Simulation summary

formula	symmetry	system	theory	longitudinal modulus, as AMSET was given it [GPa]
cubic Ra₂AuP	Fm-3m	temperature: 600, bands: hse06, carriers: electrons, doping: 19	strained cells' stresses (r2SCAN+rVV10)	72
orthorhombic PbCuScTe₃	Cmcm	temperature: 600, bands: hse06, carriers: electrons, doping: 19	strained cells' stresses (r2SCAN+rVV10)	70
orthorhombic AgCu₃O₂	Cmce	temperature: 600, bands: hse06, carriers: holes, doping: 19	strained cells' stresses (r2SCAN+U)	100
YZr2Ni3InBi2	Imm2	temperature: 900, bands: hse06, carriers: electrons, doping: 19	strained cells' stresses (r2SCAN+rVV10)	197
Hf2ZrN4	Cmcm	-	strained cells' stresses (r2SCAN)	431
orthorhombic Sr₃SnI₂	Fddd	-	strained cells' stresses (r2SCAN+rVV10)	38
Na2InAlGe4	Cc	temperature: 900, bands: hse06, carriers: electrons, doping: 19	strained cells' stresses (r2SCAN+rVV10)	96
orthorhombic BaThTe₃	Pnma	temperature: 900, bands: hse06, carriers: holes, doping: 19	strained cells' stresses (r2SCAN)	47